First-principles data

Compound, Space group, Case, Functional, Remark, Result
ilmenite-type ZnSnO3, R-3, (11-20) facet, "HSE06, as a correction to r2SCAN+rVV10", -, ionization energy (HSE06) 8.91 eV; depth of the HSE06 conduction band minimum below the vacuum level 5.51 eV
FeCo6, C2/m, -, r²SCAN, -, compression modulus 204 GPa
delafossite LaCuO2, -, -, HSE06, -, calculated minimum vertical gap between the valence and conduction bands 3.94 eV; calculated E_gap with SO coupling 3.86 eV
Fe3NiAs4, Pm, (101) facet, r2SCAN+rVV10, -, surface formation energy 1.23 J m-2
Li4Ni2Fe5O12, P2_1, -, r2SCANh, -, density ρ 4.86 g/cm³; energy above the lowest-energy combination of other phases 50 meV atom⁻¹
HfRh2Sn2, Pmmn, -, r²SCAN, -, formation energy -0.69 eV/atom
VZnAl2, P4/mmm, no spin, r²SCAN, -, mean atomic volume 14.1 Å³/atom
Bi8Ga16TeS31, P1, -, r2SCANh, -, magnetic moment 0.00 Bohr magnetons per atom
Pt5CdAs, P4/mmm, (113) facet, r²SCAN, -, work function φ 5.12 eV
Ca2Ge7O16, P-4b2, -, r²SCAN, -, shear modulus G 35 GPa; modulus of elasticity in tension 97 GPa
Sr2TmTaO6, P21/c, (111) surface, r²SCAN, -, surface formation energy 1.33 J m-2
Tl3AsO4, P63, (13-40) surface, r²SCAN, -, surface formation energy 0.17 J m-2
YCr8Ti7F48, P-1, -, r2SCAN+U, -, compression modulus 30 GPa
TiWB, Cmcm, -, r²SCAN, -, formation energy -0.61 eV/atom
CuAu6In2, P4_2/mnm, (301) facet, r²SCAN, -, work function φ 4.81 eV
KTaOCl4, C2, (001) surface, "HSE06, as a correction to r2SCAN+rVV10", -, ionization energy (HSE06) 6.36 eV; depth of the HSE06 conduction band minimum below the vacuum level 2.10 eV
Ba2Sb3, P2_1/c, -, r2SCAN+rVV10, -, formation energy -1.06 eV/atom
Mo3Al2Si4, C2, -, r²SCAN, -, formation energy -0.44 eV/atom
La8Sn5Bi, I-4, -, r2SCAN+rVV10, -, magnetic moment 0.00 Bohr magnetons per atom
LaPt5Ge2, Immm, (103) facet, r²SCAN, -, work function φ 4.36 eV
Tb2Pd5Ge2, C2/m, (001) surface, r²SCAN, -, work function φ 3.37 eV
ZrSiS, P4/nmm, -, r²SCAN, -, shear modulus G 93 GPa; modulus of elasticity in tension 226 GPa
La2Ir2Ga, C2/c, (101) facet, r²SCAN, -, work function φ 3.13 eV
Co3InSn2, P6/mmm, (0001) facet, r²SCAN, "on (0001), O next to Co and Sn, H to Co", "ΔE‡_diss(H2O*, r²SCAN) 0.70 eV; activation barrier Ea for dissociative adsorption of H2O(g) calculated with the r2SCAN functional 0.47 eV; r2SCAN transition-state energy for H2O dissociation 0.474 eV"
Zn2SnSiP4, I-4, -, r²SCAN, -, shear modulus G 50 GPa; modulus of elasticity in tension 125 GPa
Zr6Ni7Al16, Fm-3m, -, r²SCAN, -, magnetic moment 0.00 Bohr magnetons per atom
Cd5Se4S, I-4, -, r²SCAN, -, compression modulus 53 GPa
ErCoSi, Pnma, -, r²SCAN, 4f moments left out, magnetic moment 0.00 Bohr magnetons per atom
Zr2Te3, R-3, (2-1-13) facet, r2SCAN+rVV10, -, surface formation energy 0.67 J m-2
LuMgCrS4, Imma, -, r²SCAN, -, shear modulus G 30 GPa; modulus of elasticity in tension 80 GPa
Co3Pd5, Cmmm, -, r²SCAN, -, formation energy 0.02 eV/atom
Bi7Ta3O18, P1, Co_i, "r2SCAN, against HSE06's band edges", -, energy separation between the deepest defect level and the nearest band edge 1.80 eV